At the r²SCAN level, rhombohedral BiVSr3O8 (R3m) shows an electron effective mass of 0.40 electron masses. At the r²SCAN level, rhombohedral Cd4ZnS2Se3 (R3m) (biaxially strained by -2% in the (0001) plane) shows an energy relative to the unstrained cell of 6.006 meV/atom and a mean in-plane stress, positive in tension of -1.867 GPa. According to r²SCAN, Eu2PdCuP2 (P-6m2) has a magnetic moment of 2.25 μB per atom. According to HSE06, monoclinic La4S2TeSeH4 (C2/m) has a calculated smallest direct gap of 2.878 eV. At the r²SCAN level, orthorhombic AgTi (Pmma) (biaxially strained by +2.4% in the (010) plane) (remark: doubtful) shows an energy relative to the unstrained cell of 9.905 meV/atom. According to GFN1-xTB (tight binding), 4H-Ge (P63/mmc) (+3.6% biaxial strain in the (11-20) plane, other dimensions held) has a lowest optical phonon at the zone centre (negative if imaginary) of 43.26 cm⁻¹. According to MS0, orthorhombic InAl2Y6Mg3 (Immm) has a volume of 25.3 Å³ per atom. At the r2SCAN+SOC level, rhombohedral Ga2Al3P2Bi3 (R3m) (remark: doubtful: so small a gap may close between the k-points) shows a calculated band gap of 0.08 eV. According to r2SCAN+rVV10, monoclinic SnPbZnMgS4 (P2/m) (+1.2% uniaxial strain parallel to [010]) has an energy relative to the unstrained cell of 0.634 meV/atom and a uniaxial stress, positive in tension of 0.807 GPa. At the PBEsol level, orthorhombic Sc3Te (Cmcm) (using the Sc3Se cell parameters) shows a calculated band gap of 0.00 eV. According to r²SCAN, orthorhombic MoWSiGe3 (Amm2) has a phonon-limited resistivity at 300 K of 21.3 μΩ cm. According to HSE06, rhombohedral Ba3Sb2O8 (R-3m) (using the Ba3As2O8 cell parameters) has a calculated smallest direct gap of 4.837 eV. According to r²SCAN, hexagonal CuCNTe (P63mc) has a calculated band gap of 1.55 eV. At the MACE-MPA-0 (machine-learned potential) level, Heusler Co2FeGe (Fm-3m) (+0.8% uniaxial strain parallel to [111]) shows a volume of 11.8 Å³ per atom. According to BEEF-vdW, orthorhombic SnNiAg2S4 (Fmm2) has a density of states within about 0.4 eV of the Fermi level of 0.539 states/eV per atom and a largest spin moment on one atom of 1.052 μB. According to PBEsol, monoclinic InAgCa2S4 (Cm) (remark: without LO-TO splitting) has a highest zone-center phonon of 296 cm⁻¹. At the HSE06 level, tetragonal Ga2CuAsS2 (I-4m2) (+2% uniaxial strain parallel to [100]) shows a calculated band gap of 1.01 eV. According to r²SCAN, rhombohedral CdSrSSe (R3m) has an electron effective mass of 0.19 electron masses. At the PBEsol level, orthorhombic ZnCd2MgSe4 (Amm2) shows a bulk modulus of 53 GPa. According to r²SCAN, orthorhombic Al2NiTi (Cmcm) has a volume of 14.3 Å³ per atom. At the r2SCAN+SOC level, orthorhombic Mo3Ta5 (Cmmm) shows a density of states within about 0.2 eV of the Fermi level of 0.843 states/eV per atom. According to r²SCAN, monoclinic Nb2Ba2O7 (C2/m) (at p = 16 GPa) has a lowest optical phonon at the zone centre (negative if imaginary) of -32.90 cm⁻¹. According to GW (G0W0 from r2SCAN), tetragonal Zn2GeSiN4 (I-42m) has a calculated smallest direct gap of 3.423 eV. According to PET-OMAD-S (machine-learned potential), tetragonal Sr2SbBr (I41/amd) has a volume of 34.7 Å³ per atom.